{"formula": "Pb4GeS5", "sg": "P1, no. 1", "case": "spin polarization neglected", "xc": "r²SCAN", "V/N [Å³ per atom]": 26.3}
{"formula": "BaAgSF", "sg": "P4/nmm", "xc": "r2SCAN+rVV10", "V/N [Å³ per atom]": 20.7}
{"formula": "NaMg6Hf11Cd3ZnB30", "sg": "P31m, no. 157", "xc": "r²SCAN", "V/N [Å³ per atom]": 12.4}
{"formula": "KCuCr2O4", "sg": "P-3m1, no. 164", "xc": "r2SCAN+U", "V/N [Å³ per atom]": 11.5}
{"formula": "K5Ba3Bi4Zr4O24", "sg": "P-43m, no. 215", "xc": "r²SCAN", "V/N [Å³ per atom]": 14.6}
{"formula": "Fe2RhAl2", "sg": "I4/mmm, no. 139", "xc": "r²SCAN", "V/N [Å³ per atom]": 12.7}
{"formula": "Mg3InTe4", "sg": "R-3m, no. 166", "xc": "r²SCAN", "V/N [Å³ per atom]": 27.4}
{"formula": "Ta2Ru8Ga7Ge", "sg": "Amm2, no. 38", "xc": "r²SCAN", "V/N [Å³ per atom]": 14.2}
{"formula": "Hf3SiC2", "sg": "P63/mmc, no. 194", "xc": "r²SCAN", "V/N [Å³ per atom]": 14.5}
{"formula": "Ta3Ge", "sg": "I-4, no. 82", "xc": "r²SCAN", "V/N [Å³ per atom]": 17.3}
{"formula": "TiTaP2", "sg": "R-3m", "xc": "r²SCAN", "V/N [Å³ per atom]": 16.8}
{"formula": "IrPd21Ge8Te6", "sg": "Cm, no. 8", "xc": "r²SCAN", "V/N [Å³ per atom]": 17.5}